First-principles data

A neutral Te atom on Ge's site in adsorbate-free Ge(001)-(2×1) (cell cross-section 1.28 nm² parallel to the surface) was studied in r²SCAN+rVV10 (remark: this method missed its lab check; its electronic state is in doubt; may include the trapping of the dopant's carrier), where its segregation energy from the ninth atomic layer to the third atomic layer (between the dimer rows) (negative if favourable) equals -0.81 eV.